HSE06 run on MgHg3Zn2Te6 (space group P3m1) finished: calculated widest band gap in the vicinity of the Fermi level = 0.665 eV, calculated HOMO-LUMO energy gap ΔEHL = 0.665 eV